According to r2SCAN+rVV10, the reaction O-Zr(NMe2)3* + H2O + H2O → O-Zr(NMe2)2(OH)* + HNMe2 + H2O (co-reactant's ligand exchange; following O-H* + Zr(NMe2)4 → O-Zr(NMe2)3* + HNMe2; the grafted Zr is bonded to one O and one OH of the surface) on silanol-terminated SiO2(101) in the α-cristobalite structure, αOH = 4.9 OH/nm² (single silanols only) (slab model with a 1.63 nm² lateral cell) has a ZPE(TS) − ZPE(adsorbed state) of -0.14 eV, a ZPE(TS) − ZPE(separated reactants) of 0.08 eV, a zero-point correction to the co-adsorption energy of both molecules before reaction of 0.22 eV and a change in zero-point energy from the separated reactants to the separated products of 0.10 eV. According to r2SCAN+rVV10, the etch step (*Si)2(*SiCl)SiCl + Br2(g) → (*Si)2SiBrCl + *SiBrCl (Br2 breaking the Si-Si dimer bond) on Si(100)-(2×1), with one Cl on each dimer atom (1.18 nm² cell) has a zero-point vibrational energy (ZPVE) correction to the barrier height from the adsorbed state of -0.01 eV, a ΔZPE (separated reactants → TS) of 0.00 eV and a change in zero-point energy upon adsorption, before reaction of 0.01 eV. According to r2SCAN+rVV10, the etch step (*N)2(*NH)SiCl + H2O(g) → (*N)2SiCl(OH)···*NH2 (H2O adding across the Si-N back bond (to *NH)) on β-Si3N4(0001) with 6.0 NH2 and 6.0 NH per nm² (1.50 nm² cell) has a zero-point vibrational energy (ZPVE) correction to the barrier height from the adsorbed state of -0.09 eV, a ΔZPE (separated reactants → TS) of -0.01 eV and a change in zero-point energy upon adsorption, before reaction of 0.08 eV. According to r2SCAN+rVV10, the reaction Ge2H6(g) → Ge2H5* + H* (dissociative adsorption) at the two atoms of one dimer (bare Ge and bare Ge) on 2×1 reconstruction of the clean Si(001) surface (slab model with a 2.36 nm² lateral cell) has a ZPE(TS) − ZPE(adsorbed state) of -0.06 eV, a ZPE(TS) − ZPE(separated reactants) of -0.06 eV, a change in zero-point energy on adsorption, before reaction of 0.00 eV and a difference in zero-point energy between the product and the separated reactants (product minus reactants) of 0.01 eV. At the r2SCAN+rVV10 level, the reaction SiH2Cl2(g) → SiH2Cl* + Cl* (dissociative adsorption) at the two atoms of one dimer (bare Ge and bare Ge) on otherwise H-covered Ge(001)-2×1 (2.56 nm² cell) shows a ZPE(TS) − ZPE(adsorbed state) of -0.02 eV, a ZPE(TS) − ZPE(separated reactants) of -0.01 eV, a change in zero-point energy on adsorption, before reaction of 0.01 eV and a difference in zero-point energy between the product and the separated reactants (product minus reactants) of 0.01 eV. At the r2SCAN+rVV10 level, the etch step HF(g) → F (on 1 Hf) + H (on 1 O) (HF splitting its H-F bond, starting over Hf and O) on amorphous HfO2 surface with 6.7 OH nm⁻² (periodic surface cell, 1.19 nm² in area) (remark: one patch of a glass that a learned potential made) shows a ΔE_ZPE for the barrier measured from the adsorbed state of -0.02 eV, a ΔZPE of the transition state relative to the separated reactants of 0.04 eV, a ZPVE correction to the adsorption energy before reaction of 0.07 eV and a reaction ZPE change, ΔZPE_rxn (product minus separated reactants) of 0.10 eV. According to r2SCAN+rVV10, the etch step CHF3(g) → CHF2 (on 1 Cu) + F (on 3 Cu) (CHF3 breaking its C-F bond) on Cu (100) surface, no adsorbates (periodic surface cell, 1.01 nm² in area) has a ΔE_ZPE for the barrier measured from the adsorbed state of -0.12 eV, a ΔZPE of the transition state relative to the separated reactants of -0.11 eV, a ZPVE correction to the adsorption energy before reaction of 0.01 eV and a reaction ZPE change, ΔZPE_rxn (product minus separated reactants) of -0.09 eV. At the r2SCAN+rVV10 level, the reaction H* + H* → H2(g) (recombinative desorption) at two bonded surface atoms (Ga-H and N-H) on otherwise clean GaN(10-10), strained by +3.0% in its plane (1.40 nm² cell) shows a ΔZPE‡ of -0.15 eV and a ZPE contribution to the reaction energy, taken to the separated products of -0.24 eV. According to r2SCAN+rVV10, the etch step *TaCl3 + *Cl → TaCl4(g) (the Ta is an adatom, and takes Cl from the terrace) on Ta(110) with 0.8 Cl per nm² on its terrace (1.23 nm² cell) (remark: its electronic state is in doubt) has a zero-point energy correction to the barrier height of -0.01 eV. According to r2SCAN+rVV10, the etch step *MoO2 + *F → MoO2F(g) (the Mo is an adatom, and takes F from the terrace) on Mo(110) whose terrace holds 3.6 F atoms per nm² (periodic surface cell, 1.12 nm² in area) has a zero-point energy correction to the barrier height of -0.02 eV. According to r2SCAN+rVV10, the reaction C2H4(g) → C2H4* (addition to dangling bonds; one C atom bonds to each site) at two neighbouring top atoms (bare C and bare C) on 4H-SiC(000-1), otherwise H-terminated (slab model with a 0.98 nm² lateral cell) (remark: a structure isn't fully relaxed; its electronic state is in doubt) has a ZPE(TS) − ZPE(adsorbed state) of 0.02 eV and a change in zero-point energy on adsorption, before reaction of 0.02 eV. At the r2SCAN+rVV10 level, the reaction NH2* + H* → NH3(g) (recombinative desorption) at an adatom and the nearest rest atom (N-H and In-NH2) on otherwise H-covered InN(0001)-2×2 with N adatoms (1.30 nm² cell) shows a ΔZPE‡ of -0.11 eV.